First-principles data

- amorphous organosilica (SiCOH) with a quarter of its siloxane linkages replaced by Si-CH2-Si (represented by Si32C16O48H32), one CO molecule, at the diffusion bottleneck of one model cell, within a ring of 8 silicon, 2 carbon and 6 oxygen atoms, centred 2.13 Å from the nearest atom of the undistorted glass, with a closest contact of 2.21 Å between O and H: r2SCAN+rVV10 (remark: the glass is a bond-switching model) hop distance over the barrier 7.5 Å, largest net atomic displacement in the glass network on barrier crossing 0.1 Å, Em of that single hop from its higher-energy site (coarser settings) 1.03 eV, barrier height of that single hop above the lower of its two minima, at coarser numerical settings 1.09 eV
- glassy Si2N2O, one Ne atom, bottleneck site of one cell, centred 2.07 Å from the nearest atom of the original gas-free glass, encircled by 5 Si, 4 N and 1 O ring atoms, nearest contact neon to nitrogen at 2.31 Å: r2SCAN+rVV10 (remark: a learned potential made the glass) hop distance over the barrier 5.2 Å, largest net atomic displacement in the glass network on barrier crossing 0.3 Å, Em of that single hop from its higher-energy site (coarser settings) 0.81 eV, barrier height of that single hop above the lower of its two minima, at coarser numerical settings 1.49 eV
- P-doped silica glass (PSG, atomic P/Si = 1/8, Si32P4O74 supercell), one CO molecule, bottleneck of one cell, d(center–nearest atom) = 2.21 Å in the unperturbed host, guest–host d_min = 2.53 Å for O···O: r2SCAN+rVV10 (remark: the glass is a bond-switching model) hop distance over the barrier 7.5 Å, largest net atomic displacement in the glass network on barrier crossing 0.1 Å, Em of that single hop from its higher-energy site (coarser settings) 1.03 eV, barrier height of that single hop above the lower of its two minima, at coarser numerical settings 1.07 eV
- amorphous Si4O5N2, one Xe atom, at one cell's bottleneck, in a ring of 6 Si, 1 N and 5 O atoms, centred 1.95 Å from the nearest atom of the undisturbed glass, closest contact Xe to O 2.69 Å: r2SCAN+rVV10 (remark: a learned potential made the glass) hop distance over the barrier 7.6 Å, largest net atomic displacement in the glass network on barrier crossing 0.4 Å, Em of that single hop from its higher-energy site (coarser settings) 3.66 eV, barrier height of that single hop above the lower of its two minima, at coarser numerical settings 4.76 eV
- sp²-bonded a-BN, one Ar atom, passing through the bottleneck of one cell (ring of 6 B and 6 N), centred 1.79 Å from the nearest atom of the undeformed glass, tightest contact Ar to B at 2.42 Å: r2SCAN+rVV10 (remark: the glass is a bond-switching model) hop distance over the barrier 4.4 Å, largest net atomic displacement in the glass network on barrier crossing 0.5 Å, Em of that single hop from its higher-energy site (coarser settings) 1.06 eV, barrier height of that single hop above the lower of its two minima, at coarser numerical settings 4.55 eV
- a-SiO2 (normal density, bond-switching model), one H2 molecule, in the ring of 8 Si and 8 O forming one cell's limiting constriction, whose centre lies 2.12 Å from the nearest atom of the undistorted network, shortest contact 2.41 Å for H···O: r2SCAN+rVV10 (remark: the glass is a bond-switching model) hop distance over the barrier 6.4 Å, largest net atomic displacement in the glass network on barrier crossing 0.0 Å, Em of that single hop from its higher-energy site (coarser settings) 0.41 eV, barrier height of that single hop above the lower of its two minima, at coarser numerical settings 0.41 eV
- OSG network (SiCOH) of composition Si27C18O45H54 with 1.5 silicon atoms per CH3 group, one Ar atom, bottleneck of one cell, d(center–nearest atom) = 1.8 Å in the unperturbed host, guest–host d_min = 2.74 Å for Ar···H: r2SCAN+rVV10 (remark: the glass is a bond-switching model) hop distance over the barrier 4.0 Å, largest net atomic displacement in the glass network on barrier crossing 1.2 Å, Em of that single hop from its higher-energy site (coarser settings) 0.13 eV, barrier height of that single hop above the lower of its two minima, at coarser numerical settings 0.26 eV
- organosilica glass (SiCOH) with equimolar CH3 and Si (model composition Si22C22O33H66), one HF molecule, bottleneck of one cell, d(center–nearest atom) = 1.2 Å in the unperturbed host, guest–host d_min = 1.58 Å for H···O: r2SCAN+rVV10 (remark: the glass is a bond-switching model; one of the path's saddles is unconfirmed, so the barrier may be too low; a lower path may be missing) hop distance over the barrier 4.0 Å, largest net atomic displacement in the glass network on barrier crossing 1.1 Å, Em of that single hop from its higher-energy site (coarser settings) 0.29 eV, barrier height of that single hop above the lower of its two minima, at coarser numerical settings 0.30 eV
- a-SiO2 with OH:Si = 1:6 (Si36O75H6 cell), one H2 molecule, permeation bottleneck of one glass cell, within a ring comprising 9 silicon and 9 oxygen atoms, nearest atom of the undisturbed matrix 1.98 Å from the centre, shortest contact 2.04 Å, H to H: r2SCAN+rVV10 (remark: the glass is a bond-switching model) hop distance over the barrier 5.7 Å, largest net atomic displacement in the glass network on barrier crossing 0.2 Å, Em of that single hop from its higher-energy site (coarser settings) 0.49 eV, barrier height of that single hop above the lower of its two minima, at coarser numerical settings 0.55 eV
- a-Al2SiO5, one triplet O2 molecule, at one cell's bottleneck, in a ring of 2 Al, 3 Si and 5 O atoms, centred 1.64 Å from the nearest atom of the undisturbed glass, closest contact O to Al 2.01 Å: r2SCAN+rVV10 (remark: a learned potential made the glass; the search can miss sites where the gas takes an electron or reacts) hop distance over the barrier 3.3 Å, largest net atomic displacement in the glass network on barrier crossing 0.6 Å, Em of that single hop from its higher-energy site (coarser settings) 0.21 eV, barrier height of that single hop above the lower of its two minima, at coarser numerical settings 1.96 eV
- organosilica glass (SiCOH) with Si:CH3 = 3:1 (model composition Si30C10O55H30), one Xe atom, bottleneck of one cell, d(center–nearest atom) = 1.43 Å in the unperturbed host, guest–host d_min = 2.93 Å for Xe···H: r2SCAN+rVV10 (remark: the glass is a bond-switching model; the top is approximate, as no saddle converged) hop distance over the barrier 5.4 Å, largest net atomic displacement in the glass network on barrier crossing 0.5 Å, Em of that single hop from its higher-energy site (coarser settings) 0.37 eV, barrier height of that single hop above the lower of its two minima, at coarser numerical settings 0.47 eV
- amorphous Si-O-C network in which 9% of the atoms are C and none are H (model stoichiometry Si42C10O64), one Ne atom, in the ring of 7 Si and 7 O forming one cell's limiting constriction, whose centre lies 2.28 Å from the nearest atom of the undistorted network, shortest contact 2.43 Å for Ne···O: r2SCAN+rVV10 (remark: the glass is a bond-switching model) hop distance over the barrier 5.8 Å, largest net atomic displacement in the glass network on barrier crossing 0.0 Å, Em of that single hop from its higher-energy site (coarser settings) 0.31 eV, barrier height of that single hop above the lower of its two minima, at coarser numerical settings 0.31 eV
- hydrogenated amorphous silicon carbonitride (SiCN:H) with 39% H (modelled as Si36N22C28H54), one Ne atom, at one cell's bottleneck, centred 2.17 Å from the nearest atom of the undisturbed glass, closest contact Ne to H 2.28 Å: r2SCAN+rVV10 (remark: the glass is a bond-switching model) hop distance over the barrier 6.2 Å, largest net atomic displacement in the glass network on barrier crossing 0.0 Å, Em of that single hop from its higher-energy site (coarser settings) 0.11 eV, barrier height of that single hop above the lower of its two minima, at coarser numerical settings 0.12 eV
- amorphous SiCN:H with a hydrogen content of 21 at.% (simulation cell Si46N32C26H28), one Ne atom, at the bottleneck window of one cell, a ring made up of 6 Si, 3 C and 3 N, centered 0.69 Å from the nearest atom of the guest-free glass, shortest contact r(Ne···H) = 2.15 Å: r2SCAN+rVV10 (remark: the glass is a bond-switching model; bonds of the glass change) hop distance over the barrier 4.2 Å, largest net atomic displacement in the glass network on barrier crossing 0.4 Å, Em of that single hop from its higher-energy site (coarser settings) 1.10 eV, barrier height of that single hop above the lower of its two minima, at coarser numerical settings 1.11 eV
- a-ZrO2, one Kr atom, in the ring of 5 Zr and 5 O forming one cell's limiting constriction, whose centre lies 1.68 Å from the nearest atom of the undistorted network, shortest contact 2.55 Å for Kr···O: r2SCAN+rVV10 (remark: a learned potential made the glass; bonds of the glass change; a lower path may be missing) hop distance over the barrier 3.2 Å, largest net atomic displacement in the glass network on barrier crossing 1.2 Å, Em of that single hop from its higher-energy site (coarser settings) 0.62 eV, barrier height of that single hop above the lower of its two minima, at coarser numerical settings 2.56 eV
- BPSG oxide with atomic ratios B/Si = 3/14 and P/Si = 2/14 (simulation cell Si28B6P4O75), one NH3 molecule, in the ring of 8 Si, 3 B, 1 P and 12 O atoms forming one cell's bottleneck, centered 2.08 Å from the closest atom of the undeformed glass, with a closest contact of 1.91 Å between H and O: r2SCAN+rVV10 (remark: the glass is a bond-switching model; a lower path may be missing) hop distance over the barrier 2.4 Å, largest net atomic displacement in the glass network on barrier crossing 0.5 Å, Em of that single hop from its higher-energy site (coarser settings) 0.49 eV, barrier height of that single hop above the lower of its two minima, at coarser numerical settings 0.82 eV